surface reaction SiHF3_ads → SiF3_ads + H_ads on single-crystal Ru(0001)
functional: rev-vdW-DF2
remark: not checked against measurements
reaction energy with each species adsorbed separately: -1.45 eV